Simulation summary

At the DFT-HSE06 level, liebenbergite (nickel orthosilicate) shows a net magnetic moment of 0.00 μB per atom. At the DFT-r2SCAN level, K3Cu2Au11 (Immm) shows a net magnetic moment of 0.00 μB per atom. At the r²SCAN+D4 level, Sb16Te3 (R-3m) shows a net magnetic moment of 0.00 μB per atom. According to DFT-r2SCAN, AuCo2Ge4 (R-3m, rhombohedral) has a net magnetic moment of 0.00 μB per atom. According to DFT-HSE06, Ag4O4STe (P2_13, cubic) has a net magnetic moment of 0.00 μB per atom. At the B3LYP level, AcBa15LaO48Sn15 (R3, rhombohedral) shows a net magnetic moment of 0.00 μB per atom. According to DFT-r2SCAN, As13Ga10I3 (Pm-3, cubic) has a net magnetic moment of 0.00 μB per atom. At the DFT-r2SCAN level, InIr2La2 (P4/mbm, tetragonal) shows a net magnetic moment of 0.00 μB per atom. At the DFT-r2SCAN level, B30KSb6Sc18 (P-31m, trigonal) shows a net magnetic moment of 0.00 μB per atom. At the DFT-r2SCAN level, kesterite copper zinc germanium sulfide shows a net magnetic moment of 0.00 μB per atom. According to r²SCAN+rVV10, HO5SeSm (P-1, triclinic) (remark: 4f moments left out) has a net magnetic moment of 0.00 μB per atom. According to HSE06+D3, AsSSi (P222_1, orthorhombic) has a net magnetic moment of 0.00 μB per atom. At the DFT-r2SCAN level, MgZnHf2N4 (R3m) shows a net magnetic moment of 0.00 μB per atom. According to DFT-r2SCAN, PbB2O4 (Ama2) has a net magnetic moment of 0.00 μB per atom. At the DFT-r2SCAN level, Li2N2W (P6_3/mmc, hexagonal) shows a net magnetic moment of 0.00 μB per atom. According to DFT-r2SCAN, CCuNi (P-3m1, trigonal) (remark: the magnetic order is undecided) has a net magnetic moment of 0.16 μB per atom. According to r²SCAN+rVV10, Sr5PbGaN3 (Pnma) has a net magnetic moment of 0.00 μB per atom. At the r²SCAN+rVV10 level, As10GdPSb12Te36 (Cm, monoclinic) (remark: the magnetic order is undecided) shows a net magnetic moment of 0.12 μB per atom. According to r²SCANh, FeMg6NiO8 (I4/mmm, tetragonal) has a net magnetic moment of 0.12 μB per atom. According to r²SCAN+U, NbO5W (P2/m, monoclinic) has a net magnetic moment of 0.00 μB per atom. According to DFT-r2SCAN, ScTi3Pt3AuGe4 (Pmm2) has a net magnetic moment of 0.00 μB per atom. At the DFT-r2SCAN level, Cu2ZnMo2O8 (R3) shows a net magnetic moment of 0.00 μB per atom. At the r²SCAN+rVV10 level, BePb26S27 (I4/mmm, tetragonal) shows a net magnetic moment of 0.00 μB per atom. At the DFT-r2SCAN level, NPt2Zr2 (P-3m1, trigonal) shows a net magnetic moment of 0.00 μB per atom. At the DFT-r2SCAN level, melilite-type O7Pb2Si2Zn shows a net magnetic moment of 0.00 μB per atom. At the r²SCAN+rVV10 level, BaIn2Se2 (R-3m, rhombohedral) shows a net magnetic moment of 0.00 μB per atom. At the DFT-r2SCAN level, AlF7PbZn (C2/c, monoclinic) shows a net magnetic moment of 0.00 μB per atom. According to DFT-r2SCAN, BaCa(CO3)2 (P321) has a net magnetic moment of 0.00 μB per atom. At the DFT-r2SCAN level, Th7Zr3O20 (P-1) shows a net magnetic moment of 0.00 μB per atom. At the DFT-r2SCAN level, aluminum (I-43m, cubic) shows a net magnetic moment of 0.00 μB per atom. At the r²SCAN+D4 level, TeSO6 (C2/m) shows a net magnetic moment of 0.00 μB per atom. At the HSEsol level, BiIn15S16Se8 (Cm, monoclinic) shows a net magnetic moment of 0.00 μB per atom.